Task: estimate the harmonic transition-state theory on optB88-vdW//rev-vdW-DF2 result for the reaction Mo(PhEt)2* → Mo(cyclo[C(CHCH3)CHCHCHCHCH])(PhEt)* + H* on Mo(110) precovered with 9.1 CO per nm² (1.75 nm² cell, PhEt: ethylbenzene) (remark: the same calculation in rev-vdW-DF2 missed its lab check on clean surfaces' barriers; includes a transfer of charge that depends on the cell, and is probably overstated; may be too fast, as any rise to the separated fragments isn't counted).
Answer: log10 of the forward rate constant in s⁻¹ at 200 °C 2.9, log10 of the forward rate constant in s⁻¹ at 300 °C 4.4 and log10 of the forward rate constant in s⁻¹ at 400 °C 5.5

Task: estimate the harmonic transition-state theory on RPBE//rev-vdW-DF2 result for the reaction CCHCO* → CHC* + CO* on Ir(100).
Answer: log10 of the forward rate constant in s⁻¹ at 200 °C 11.0, log10 of the forward rate constant in s⁻¹ at 300 °C 11.4, log10 of the forward rate constant in s⁻¹ at 400 °C 11.7 and log10 of the reverse rate coefficient in s⁻¹ per surface site at 300 °C, for unit coverages of the reacting species -1.4

Task: estimate the harmonic transition-state theory on rev-vdW-DF2 result for RhCl(PF3)2* + Al* → Rh(PF3)2* + AlCl* on Rh(111) (11.4 Al/nm² precoverage) (A = 1.57 nm²) (remark: this method missed its lab check on clean surfaces' barriers; the surface itself rearranges; the layer rearranges into a lower form than its reference; an adsorbed state may be short-lived; it may split as it lands; the layer has a lower arrangement that the search missed; the layer rearranges into a higher form than its reference, and a lower one may exist; the search may have missed a lower arrangement of the layer; no saddle, as the path falls straight to the products; may be too fast, as any rise to the separated fragments isn't counted).
Answer: log10 of the forward reaction rate per site in s⁻¹ at unit coverages and 200 °C 10.8, log10 of the forward reaction rate per site in s⁻¹ at unit coverages and 300 °C 11.1 and log10 of the forward reaction rate per site in s⁻¹ at unit coverages and 400 °C 11.3

Task: estimate the harmonic transition-state theory on optB88-vdW//rev-vdW-DF2 result for the cleavage of BH3* into BH2* and H* on the (10-15) face of ruthenium predosed with 2.4 Me-amd per square nanometre (1.69 nm² cell, Me-amd: N,N'-dimethylacetamidinate) (remark: the same calculation in rev-vdW-DF2 missed its lab check on clean surfaces' barriers).
Answer: log10 of the forward rate constant in s⁻¹ at 200 °C 12.6, log10 of the forward rate constant in s⁻¹ at 300 °C 12.7, log10 of the forward rate constant in s⁻¹ at 400 °C 12.8 and log10 of the reverse rate coefficient in s⁻¹ per surface site at 300 °C, for unit coverages of the reacting species 10.3